According to HSE06+BSE, BaTeWO6 (P3) has a binding energy of the first direct exciton of 1.162 eV, an optical gap (lowest bright exciton) of 3.517 eV and a n_BSE(589 nm) of 2.248.

At the G0W0+BSE level, CuBC4N4 (P-43m) ((001)-plane biaxial strain: -0.8%) shows a binding energy of the first direct exciton of 1.553 eV, an optical gap (lowest bright exciton) of 3.805 eV and a n_BSE(589 nm) of 1.911.

According to G0W0+BSE, SrLiNaSiO4 (I-4) has a binding energy of the first direct exciton of 0.774 eV, an optical gap (lowest bright exciton) of 7.473 eV and a n_BSE(589 nm) of 1.700.

At the HSE06+BSE level, Mg3Cd2O5 (Immm) (on the lattice of Mg3Zn2O5) shows a binding energy of the first direct exciton of 0.488 eV and a n_BSE(589 nm) of 1.982.

At the HSE06+BSE level, BiNa2CsBr6 (R3) shows a binding energy of the first direct exciton of 1.373 eV, an optical gap (lowest bright exciton) of 3.183 eV and a n_BSE(589 nm) of 2.111.

At the HSE06+BSE level, HfSc2MgO6 (R-3) shows a binding energy of the first direct exciton of 0.911 eV, an optical gap (lowest bright exciton) of 5.596 eV and a n_BSE(589 nm) of 2.075.

At the HSE06+BSE level, rhombohedral BaTiO3 (R3m) shows a binding energy of the first direct exciton of 0.529 eV, an optical gap (lowest bright exciton) of 3.894 eV and a n_BSE(589 nm) of 2.398. As measured, BaTiO3 (P4mm) has a refractive index of 2.365 (at 546 nm).

At the HSE06+BSE level, SiO2 (Ama2) shows a binding energy of the first direct exciton of 1.489 eV and a n_BSE(589 nm) of 1.508. In the lab, SiO2 (quartz, P3121) shows a refractive index of 1.553 (at 589.3 nm, 293 K). In the lab, SiO2 (α-quartz, P3121) shows an exciton binding energy of 0.6 eV (single crystal, approximate, absorption edge minus first exciton peak).

At the HSE06+BSE level, AlLu2ScO6 (C2/m) (in the unit cell of ScIn2AlO6) (remark: doubtful) shows a binding energy of the first direct exciton of 0.558 eV and a n_BSE(589 nm) of 2.060.

At the HSE06+BSE level, PbB2S2OF2 (Cm) shows a binding energy of the first direct exciton of 0.521 eV, an optical gap (lowest bright exciton) of 3.504 eV and a n_BSE(589 nm) of 2.378.

At the G0W0+BSE level, KCsH2S2 (Pm) ((100)-plane biaxial strain: -1%) shows a binding energy of the first direct exciton of 0.783 eV, an optical gap (lowest bright exciton) of 4.997 eV and a n_BSE(589 nm) of 1.746.

At the G0W0+BSE level, HgMgNa2F6 (R3) (ε_[1-100] = +0.5%, uniaxial) shows a binding energy of the first direct exciton of 1.795 eV, an optical gap (lowest bright exciton) of 4.966 eV and a n_BSE(589 nm) of 1.523.

At the HSE06+BSE level, GeO2 (Pna21) shows a binding energy of the first direct exciton of 1.039 eV, an optical gap (lowest bright exciton) of 4.883 eV and a n_BSE(589 nm) of 1.759. Experimentally, GeO2 (quartz, P3121) has a refractive index of 1.735.

According to HSE06+BSE, AgNO3 (R-3c) has a binding energy of the first direct exciton of 1.088 eV and an optical gap (lowest bright exciton) of 2.632 eV.

At the evGW+BSE level, BSF (P21/m) shows a binding energy of the first direct exciton of 1.473 eV and a n_BSE(589 nm) of 1.792.

At the HSE06+BSE level, MgCaSeS (Amm2) (ε_[010] = -3.6%, uniaxial) shows a binding energy of the first direct exciton of 0.458 eV and a n_BSE(589 nm) of 2.446.